DFT results

Task: estimate the DFT-PBEsol result for ordered Ga<sub>0.25</sub>Al<sub>0.75</sub>As<sub>0.75</sub>Sb<sub>0.25</sub> (R3m).
Answer: electron band mass 0.10 m0

Task: estimate the DFT-PBEsol result for AuBaLaO<sub>4</sub> (I4mm) (remark: without LO-TO splitting).
Answer: highest Γ-point phonon frequency 722 cm⁻¹

Q: What does DFT-HSE06 give for Mo<sub>4</sub>W<sub>5</sub> (I4/mmm) (at 10 GPa)?
A: The average volume per atom is 15.2 Å^3/atom.

Task: estimate the DFT-r2SCAN result for ordered Mg<sub>0.5</sub>Zn<sub>0.5</sub>S<sub>0.5</sub>Se<sub>0.5</sub> (P-4m2) (+1% biaxial strain in the (001) plane).
Answer: cell parameter a 4.041 Å, unit-cell parameter c 11.22 Å, volumetric mass density 3.639 g/cm³, mean NN distance 2.431 Å, shortest Se–neighbor distance in the first coordination shell 2.462 Å and longest Se bond length in the first coordination shell 2.550 Å

Q: What does DFT-r2SCAN give for Ga<sub>2</sub>LaNi<sub>4</sub>Zr (P-6m2)?
A: The formation energy per atom is -0.51 eV per atom.

Task: estimate the DFT-PBEsol result for Al<sub>3</sub>AsBP<sub>3</sub> (Pmm2).
Answer: average volume per atom 18.6 Å^3/atom

Task: estimate the DFT-r2SCAN result for Na2CaGeCl6 (R3) (at 1 GPa).
Answer: min. optical phonon freq. at Γ (imag. as negative) 81.16 cm⁻¹, one-third of the trace of the high-frequency dielectric tensor 3.157, directionally averaged long-wavelength refractive index 1.777 and extraordinary minus ordinary refractive index 0.004

Task: estimate the DFT-HSE06 result for AlCaCu (P4/nmm).
Answer: average volume per atom 21.3 Å^3/atom

Q: What does AM05 give for InNi<sub>9</sub>Sb<sub>2</sub> (P-3m1) (remark: doubtful: it includes the strain energy of another functional's geometry)?
A: The formation energy per atom is -0.20 eV per atom.

Q: What does DFT (LDA) give for CdSc<sub>2</sub>Se<sub>4</sub> (Fd-3m)?
A: The formation energy per atom is -1.38 eV per atom.

Task: estimate the sX-LDA result for TaAl2 (P4/mmm).
Answer: electronic density of states near the Fermi level (within about 0.4 eV) 0.547 states/eV per atom

Q: What does SOGGA11 give for MgBeGe2As4 (I-4)?
A: The formation energy per atom is -0.19 eV per atom.